Simulation summary

DFT (r2SCAN) predicts that a neutral C vacancy defect (Va_{C}) (site 2 of 2) in V4C3 [Cmmm] (simulation box of 28 atoms) has a density of states within about 0.4 eV of the Fermi level of 0.626 states/eV per atom.

rVV10 gives a sheet of LaH2I [R-3m] (thickness of 2 layers) a mean electron mass of 1.55 m_e.

DFT (r2SCAN) gives Sc at the Ti position (ScTi) in TiW6 [R-3m] (1 of 4 replaced) a substitution energy of 1.19 eV.

DFT (r2SCAN) gives Ni at the Si position (NiSi) (site 2 of 3) in β′-Mg9Si5 (1 of 10 replaced) a density of states within about 0.4 eV of the Fermi level of 0.220 states/eV per atom.

DFT (LDA) predicts that In at the Cd position (InCd) (site 3 of 3) in CdI2 [P-3m1] (1 of 12 replaced) has a substitution energy of 0.52 eV.

DFT-PBEsol gives BaRh2GeP [I4mm] a lowest optical phonon at the zone centre (negative if imaginary) of 82.60 cm⁻¹.

DFT (r2SCAN) gives CoCr2O4 [I41/amd] a lattice constant a of 5.885 Å and a lattice constant c of 8.326 Å.

hybrid DFT (HSE06) gives neutral Ir on the Ta site (IrTa) in ZrTa2Ir2Ga2 [R-3m] (simulation box of 28 atoms) a density of states within about 0.4 eV of the Fermi level of 0.302 states/eV per atom.

DFT-PBEsol gives Cu at the Fe position (CuFe) (next to 8 Co and 4 Ni) in Fe2Co3Ni3 [P-4m2] (1 of 8 replaced) a substitution energy of 0.60 eV.

PBEsol+D3(BJ) predicts that the (100) HgSe surface [Pmn21] (thickness t = 15.8 Å) has an ionization energy of 5.01 eV. When HgSe (F-43m) is measured, the ionisation energy is 5.8 eV (photoelectric threshold).

hybrid DFT (HSE06) predicts that Rh substituting for Ge in In2Ge2O7 [Fd-3m] (1 in 8) has a computed gap between filled and empty levels of 1.620 eV, a net spin moment of the cell of 1 μB and a largest spin moment on one atom of 0.653 μB.

DFT (r2SCAN) gives Al at the Zn position (AlZn) in Sr2Zn2Sb2O [P63/mmc] (1 of 12 replaced) a lattice constant a of 4.479 Å, a lattice constant c of 19.49 Å, a mean distance from the doped site to its nearest neighbour of 1.756 Å and a change in volume per atom of 0.008 %.

BEEF-vdW gives the (110) WPt3Ni surface [C2/c] (thickness t = 8.4 Å) (remark: doubtful: it includes the strain energy of another functional's geometry) a surface energy of 2.09 J/m2.

DFT (r2SCAN) predicts that a neutral Ga vacancy defect (VGa) in Mn2FeGa [P4/mmm] (32-site supercell, all Δμ = 0 relative to the elemental phases) (remark: doubtful: it relaxed to a cell whose proportions differ from the given one's by over 8%) has a defect formation energy of 2.75 eV.

r²SCAN+D3(BJ)-ATM gives neutral Mg on the Pt site (MgPt) (next to 5 Mg and 4 Zr) in Mg3ZrPt2 [Pmc21] (24-site supercell, all Δμ = 0 relative to the elemental phases) a defect formation energy of 3.29 eV.

DFT (r2SCAN) predicts that a neutral C vacancy in Hf4CN3 [C2/m] (48-atom cell) has a mean outward shift of the defect site's first shell of neighbours of 0.087 Å and a largest shift of a host atom of 0.097 Å.

DFT-PBEsol gives ordered Hf0.25Ti0.75Ge [Pmmm] a density of states within about 0.4 eV of the Fermi level of 0.592 states/eV per atom.

DFT (r2SCAN) predicts that neutral Te on the Ge site (TeGe) in PdGeTe [P213] (24-site supercell, all Δμ = 0 relative to the elemental phases) has a defect formation energy of 0.08 eV.

DFT-PBEsol gives a (0001) film of MnPt2Ni9 (approximately 12 Å thick, {111} in cubic notation) a net moment of 0.85 μB/atom.

DFT (r2SCAN) predicts that the (100) V4Ru4Ni5 surface [I4/m] (thickness t = 4.6 Å) has a computed band gap of 0.00 eV.

GAM gives the (100) Ni4ZnAl surface [C2/m] (thickness t = 15.3 Å) a density of states within about 0.2 eV of the Fermi level of 0.865 states/eV per atom.

DFT (r2SCAN) predicts that the (110) ScTaRuFe surface [F-43m] (thickness t = 8.7 Å) has a work function of 4.28 eV.

SevenNet-0 (machine-learned potential) predicts that ordered Na0.5Li0.5MnCl3 [R3] has a volume of 22.6 Å³/atom.

optB88-vdW gives a neutral Ca vacancy defect (VCa) in CaIn2O4 [Cmcm] (simulation box of 28 atoms) a net spin moment of the cell of 2 μB and a largest spin moment on one atom of 0.563 μB.